formula, symmetry, method, remark, density ρ [g/cc]
SnGeMoO6, P42nm, r²SCAN, -, 6.46
ZrOF2, "Pca2_1, orthorhombic", r2SCAN+rVV10, elastically unstable, 4.92